compound	case	theory	remark	result
SiO2 (amorphous, OH coverage 4.1 nm⁻²)	reaction O-H* + (O)2Zr(NEtMe)2* → (O)3Zr(NEtMe)* + HNEtMe (later ligand exchange; following O-H* + Zr(NEtMe)4 → O-Zr(NEtMe)3* + HNEtMe and then O-H* + O-Zr(NEtMe)3* → (O)2Zr(NEtMe)2* + HNEtMe; the grafted Zr is bonded to two O of the surface), A_cell = 1.45 nm²	r²SCAN+rVV10	may be largely strain; one patch of a glass that a learned potential made	calculated final-state band gap E_g of the thin slab (with surface states, without any gas-phase product) 4.10 eV
β-Si3N4(0001) with 6.0 NH2 and 6.0 NH per nm²	reaction Ga-N-H* + Ti(NMe2)4 → Ga-N-Ti(NMe2)3* + HNMe2 (next cycle's ligand exchange; following N-H* + GaMe3 → N-GaMe2* + CH4 and then N-GaMe2* + NH3 → N-GaMe(NH2)* + CH4 and then N-GaMe(NH2)* + NH3 → N-Ga(NH2)2* + CH4; the grafted Ga is bonded to one N and one NH2 of the surface), 1.50 nm² cell	HSE06-D3(BJ)//r²SCAN+rVV10	-	calculated band gap of the thin slab before the reaction step (surface states included) 4.24 eV; ε_HOMO of the starting slab relative to the vacuum level -5.11 eV; position of the initial slab's lowest empty electronic state relative to E_vac -0.86 eV; calculated thin-slab band gap with surface states for the activated complex 3.40 eV; calculated final-state band gap E_g of the thin slab (with surface states, without any gas-phase product) 3.85 eV; E_HOMO − E_vac of the slab after the reaction step with any gaseous product removed -5.10 eV
Ge(100)-(2×1), with one H on each dimer atom	etch step (*Ge)2GeH2 → the surface without it + GeH2(g) (GeH2 leaving; once the site has reacted with 1 H2), 1.28 nm² cell	HSE06-D3(BJ)//r²SCAN+rVV10	its k-points omit Γ, so the gap may be too wide	calculated initial thin-slab band gap including surface states 1.85 eV; position of the slab's highest filled level prior to reaction, with the vacuum level set to zero -5.12 eV; lowest unoccupied orbital energy of the initial slab on the absolute vacuum scale -3.27 eV; calculated electronic gap of the thin product slab (surface states included, no gas-phase products present) 0.73 eV; E_HOMO − E_vac of the slab (after the step, any gaseous product desorbed) -5.23 eV; bottom of the slab's unoccupied states relative to vacuum at the end of the step, with any evolved gas removed -4.50 eV